compound  symmetry  system  method  remark  result
Sr₂FeScO₅  Cmc2₁  T = 300 K  r²SCAN+U  -  phonon thermal conductivity along the a axis 6.3 W/m·K; lattice contribution to the b-axis thermal conductivity 3.0 W/m·K; lattice thermal conductivity along the c axis 3.4 W/m·K
C-type Lu₂Si₂O₇  -  -  DFT-r2SCAN  -  ωLO,max 1172 cm^-1
Sn2P2S6  R-3  electrons  r²SCAN+SOC  -  thermopower at 900 K for a doping level of 1e+18 cm⁻³ -736 uV/K; thermopower at 900 K for a doping level of 1e+19 cm⁻³ -538 uV/K; thermopower at 900 K for a doping level of 1e+20 cm⁻³ -339 uV/K; thermopower at 900 K for a doping level of 1e+21 cm⁻³ -140 uV/K
CuSO₄  C2/c  -  DFT-r2SCAN  -  vibrational free energy at 50 K 92 meV per atom; vibrational free energy at 100 K 90 meV per atom; vibrational free energy at 200 K 81 meV per atom; vibrational free energy at 298 K 66 meV per atom; vibrational free energy at 600 K -11 meV per atom; vibrational free energy at 1000 K -164 meV per atom
Bi₁₀O₁₂(SeO₄)₃  C2  mobile electrons  HSE06+SOC  -  thermopower at 900 K for a doping level of 1e+18 cm⁻³ -644 uV/K; thermopower at 900 K for a doping level of 1e+19 cm⁻³ -446 uV/K; thermopower at 900 K for a doping level of 1e+20 cm⁻³ -250 uV/K; thermopower at 900 K for a doping level of 1e+21 cm⁻³ -75 uV/K
BaGd₂O₄  Fd3̄m  -  DFT-r2SCAN  -  pressure coefficient of the highest-frequency mode 5.8 cm-1/GPa; Grüneisen parameter of the highest-frequency mode 1.15; γ_min for phonon modes with ω ≥ 50 cm-1 -1.3; modulus of volume elasticity 107 GPa
ErVO4  I41/a  at 600 K  DFT-r2SCAN  -  median mean free path of heat-carrying phonons 14 nm; median speed of heat-carrying phonons 2.9 km/s; median relaxation time τ of the heat carriers 4.0 ps
AgTaF₆  P4₂/mcm  -  DFT-r2SCAN  -  modulus of volume elasticity 41 GPa
CrB-type ScSi  Cmcm  Sc 2p core level, reference: scandium, in space group 194  DFT-r2SCAN  -  binding energy with respect to EF 398.36 eV; chemical shift of the core level 0.06 eV; initial-state BE shift -0.15 eV; screening contribution to the core-level shift 0.20 eV
Sr₃TiO₅  I4/mcm  -  DFT-r2SCAN  has imaginary modes  electronic contribution to the dielectric constant 3.68; refraction index 1.92; Δn 0.043; below-gap reflectance 0.099; clamped-ion polarisability 15.3 Å³ per formula unit; ωLO,max 847 cm^-1
Rb₂YPuO₆  Fm3̄m  -  DFT-r2SCAN  -  vibrational free energy at 50 K 49 meV per atom; vibrational free energy at 100 K 47 meV per atom; vibrational free energy at 200 K 33 meV per atom; vibrational free energy at 298 K 11 meV per atom; vibrational free energy at 600 K -98 meV per atom; vibrational free energy at 1000 K -299 meV per atom
Zn2SnGeN4  Pmn21  -  DFT-r2SCAN  without LO-TO splitting  highest optical phonon frequency at Γ 731 cm^-1